compound  system  functional  remark  ΔE_ads, reactive, from the gas phase (exothermic < 0) [eV]
Zr(NEtMe)4 adsorbed on amorphous InGaZnO4 with 6.9 OH per nm²  coverage 0.43 per nm², reacted: ZrC12H33N4 (with H from the surface, on Ga and O)  rev-vdW-DF2//r2SCAN+rVV10  not checked against measurements; one small patch, and a learned potential made the glass; the surface is metastable, as it has a lower form; other products may be lower  -3.35